Calculated properties

HfO2 [Pca21], Ta on Hf's site, net spin 1 μB at charge -2 and 0 μB at charge -3, in a metastable form at charge -3 | DD-r2SCAN (remark: one charge is never the lowest (negative U)) | (−2/−3) level relative to the valence band maximum 5.82 eV | (−2/−3) level's depth below the conduction band minimum 1.06 eV